Simulation summary

NbNi$_{2}$Ag (P4/mmm, #123) | DFT (PBEsol) | D(E) averaged from about 0.2 eV below to about 0.2 eV above E$_{F}$: 0.784 states/eV per atom | Fermi-surface average of v$_{F}$: 3.740 10⁵ m/s | arithmetic mean of the Voigt and Reuss shear moduli: 50.23 GPa | isotropic Young's modulus in the Voigt–Reuss–Hill (VRH) scheme: 137.7 GPa | stiffness matrix element C11: 238.8 GPa | stiffness matrix element C12: 131.1 GPa
Sn$_{2}$Cd$_{3}$Se$_{2}$Te$_{3}$ (R3m, #160) | PET-OMat-S (machine-learned potential) (remark: without LO-TO splitting) | ω$_{max}$(Γ): 139 cm^-1
FeBiO$_{4}$ (Cmmm, #65) | r2SCAN meta-GGA | net spin moment: 0.82 μB/atom
In$_{3}$P$_{2}$As (P$\bar{4}$m2, #115) | DFT (PBEsol) | formation energy per atom: -0.20 eV per atom